Computed values

crystal & symmetry & case & theory & remark & result \\
\hline
wurtzite GaN & P63mc & vacancy of N next to interstitial H, in its lowest form at each charge & r2SCAN & not checked against measurements & V_rel (q = 0) 1.8 Å³; formation energy sensitivity to equibiaxial tensile strain in the (001) plane for the defect with charge 0, ∂E_form/∂ε -59 meV/%; lowest slope of formation energy vs. tensile strain among defect orientations, uniaxial stress along [100], charge 0 -39 meV/%; maximum ∂E_form/∂ε over orientations, uniaxial tension along [100] with lateral relaxation, charge state 0 19 meV/% \\
gas-phase reaction SbI3 + NH3 → SbI2(NH2) + HI & - & - & transition-state theory on PBE0-D3(BJ)//ωB97M-V & not checked against measurements; the saddle lies below the separated products; the barrier from the reactants' complex may be much higher & log10 of the pseudo-first-order rate coefficient (s⁻¹) at 200 °C under 100 Pa of the co-reactant -4.5; log10 of the pseudo-first-order rate coefficient (s⁻¹) at 300 °C under 100 Pa of the co-reactant -3.2; log10 of the pseudo-first-order rate coefficient (s⁻¹) at 400 °C under 100 Pa of the co-reactant -2.3 \\
IGZO & #10 & zinc-site lithium, Ga and Zn ordered in rows, charge 0, spin 1/2, about C1 symmetry, nucleus: In with 6 O at 2.14 to 2.26 Å, 3.11 Å from the atom with the most spin & HSE06 & the isotropic part lacks core polarization & A(¹¹⁵In) principal value (smallest in magnitude) -14.8 MHz; intermediate-magnitude principal value of the ¹¹⁵In hyperfine tensor -15.1 MHz; largest-magnitude principal component of the indium-115 hyperfine interaction -16.5 MHz \\
HCO adsorbed on C-precovered Rh(111) with 4.0 C atoms per nm² & - & slab cell with a surface area of 1.01 nm² & rev-vdW-DF2 & - & nearest-neighbour C_ads–Rh_surf distance 2.11 angstrom; nearest-neighbour O_ads–Rh_surf distance 2.09 angstrom; adsorbate C–H bond length 1.11 angstrom; adsorbate C–O bond length 1.28 angstrom \\
one adsorbed Cl atom on an Mo(110) substrate & - & - & transition-state theory on PBEsol with r²SCAN+rVV10's prefactor & the same calculation in r2SCAN+rVV10 missed its lab check on barriers & jump rate per path along the easiest diffusion direction at 25 °C 5.2e+08 s⁻¹; jump rate per path along the easiest diffusion direction at 100 °C 3.1e+09 s⁻¹; jump rate per path along the easiest diffusion direction at 250 °C 2.4e+10 s⁻¹; jump rate per path along the easiest diffusion direction at 400 °C 7.4e+10 s⁻¹ \\
Si-terminated CoSi₂(111) surface with one Si atom at 4.5 Å depth replaced by Sc & - & - & BEEF-vdW on rescaled rev-vdW-DF2 geometries & the same calculation in rev-vdW-DF2 missed its lab check on pure metals; the thin clean slab is slightly more stable with its upper planes slid & substitution energy of Sc for Si relative to bulk Sc and bulk Si 0.36 eV; solute segregation energy (zero at the corresponding site 6.1 Å deep, negative where this site is more stable) 0.01 eV \\
amorphous AlOF & - & reaction Al(Me2amd)2* + F* → Al vacancy + AlF(Me2amd)2(g) (Me2amd = N,N'-dimethylacetamidinate) at a top Al atom (originally bonded to 4 F and 2 O), rebuilt surface, 1.39 nm² simulation cell & ωB97M-V//r²SCAN+rVV10 & not checked against measurements; a state may be metastable; one site of one small amorphous model & E_des of the etch product 4.79 eV \\
hydroxylated monoclinic HfO₂(1̄11) at 2.3 terminal and 2.3 bridging OH per 100 Å², after adsorbing 3.1 HF per 100 Å² & - & 1.31 nm² slab cell & HSE06//r²SCAN+rVV10 & - & valence band maximum of the slab's upper half relative to vacuum -7.79 eV; LUMO level of the upper half of the slab relative to vacuum -1.73 eV \\